Computed values

| formula | space group | system | method | result |
|---|---|---|---|---|
| (112̄0) NbZr₃C₂N₂ surface | R3̄m | t_film = 4.8 Å | r2SCAN meta-GGA | average nearest-neighbor distance ⟨d_NN⟩ 2.198 angstrom; slab thickness d between the centres of the outermost atoms 3.226 angstrom; separation of the closest pair of atoms 2.140 angstrom |
| TaNbNi2Al4 | Cm | (010) surface, 5.6 Å film | r2SCAN meta-GGA | average nearest-neighbor distance ⟨d_NN⟩ 2.511 angstrom; slab thickness d between the centres of the outermost atoms 4.453 angstrom; separation of the closest pair of atoms 2.411 angstrom |
| Mn₂MgO₈ | P3̄m1 | nanosheet, 2 ML | r2SCAN+D3(BJ) | average nearest-neighbor distance ⟨d_NN⟩ 1.628 angstrom; vertical distance between the top and bottom atoms 12.32 angstrom; avg. interlayer spacing 5.770 angstrom |
| (110) LaSb surface | P4/mmm | t_film = 17.5 Å | r2SCAN meta-GGA | average nearest-neighbor distance ⟨d_NN⟩ 3.397 angstrom; slab thickness d between the centres of the outermost atoms 15.06 angstrom; separation of the closest pair of atoms 3.318 angstrom |